First-principles data

According to HSE06 ΔSCF on r²SCAN geometries, Na(Cd)–H(i) in sphalerite-type cadmium telluride (charge 0, atom: Te with 1 H at 1.66 Å and 3 Cd at 2.92 Å, 1.7 Å from the defect) (remark: such values missed their lab check, which had only other elements) has a Te 3d core-level shift relative to the perfect crystal of 0.97 eV.